Simulation summary

We ran DFT-r2SCAN on the Mn-decorated Σ3(111)/[1-10] coherent twin GB in fcc-Rh (Rh-site substitution, solute areal density 1.33 nm⁻²) and found that its min. Mn-Rh interatomic distance, d_min is 2.68 Å, its Bader charge of the Mn solute is 0.90 e, its GB expansion along the plane normal, referenced to the clean GB is 0.00 Å and its μ(Mn solute) is 3.63 μ_B.